First-principles data

r²SCAN gives orthorhombic Mn5Ti6Si [Pmmn] a theoretical band gap of 0.0 eV. r²SCAN gives rhombohedral Pd9LaCa2 [R-3m] a PDOS(EF) of calcium 3d orbitals per eV per atom of Ca of 0.087, a PDOS(EF) of lanthanum 5d orbitals per eV per atom of La of 0.28, a PDOS(EF) of lanthanum 4f orbitals per eV per atom of La of 0.027 and a PDOS(EF) of palladium 4d orbitals per eV per atom of Pd of 0.63. r²SCAN predicts that monoclinic AlZn3Sr2 [Cm] has a PDOS(EF) of strontium 4d orbitals per eV per atom of Sr of 0.64, a PDOS(EF) of zinc 3d orbitals per eV per atom of Zn of 0.006 and a PDOS(EF) of aluminum 3p orbitals per eV per atom of Al of 0.45. r²SCAN predicts that tetragonal Mo2AcNaO8 [I-4] has a density of states effective mass for electrons of 3.9 m_0, a CB effective density of states at 300 K of 1.9e+20 cm⁻³, an energy of the next conduction band above the lowest one of 0.13 eV, a hole mass of 3.8 m_0, a density of states effective mass of holes of 8.7 m_0 and a Nv at 300 K of 6.4e+20 cm⁻³.